| crystal | symmetry | functional | remark | hole mass (harmonic mean over directions) [m_e] |
|---|---|---|---|---|
| PbAl2O4 | Ama2 | PBEsol | doubtful | 1.694 |